{"formula": "tetragonal ordered In₀.₄Ga₀.₄Al₀.₂As", "sg": "I4̄m2", "case": "neutral antisite arsenic on the indium sublattice (AsIn), 30-atom cell, μ_i = μ_i(pure element)", "xc": "HSE06 hybrid DFT", "remark": "doubtful: it includes the strain energy of another functional's geometry", "formation energy [eV]": 2.13}
{"formula": "tetragonal Sr₈AuAs₅ (strontium gold arsenide)", "sg": "I4̄", "case": "neutral missing strontium atom (VSr) (site 2 of 2), 28-atom cell, μ_i = μ_i(pure element)", "xc": "r2SCAN meta-GGA", "formation energy [eV]": 3.63}
{"formula": "Ga3BNP3", "sg": "Amm2", "case": "neutral P vacancy (next to 2 B), 32-atom cell, from the pure elements", "xc": "HSE06 hybrid DFT", "remark": "doubtful: it includes the strain energy of another functional's geometry", "formation energy [eV]": 4.16}
{"formula": "ScBiO3", "sg": "P-1", "case": "neutral O vacancy (next to 1 Bi and 1 Sc), 30-atom cell, from the pure elements", "xc": "HSE06 hybrid DFT", "remark": "doubtful: it includes the strain energy of another functional's geometry", "formation energy [eV]": 3.42}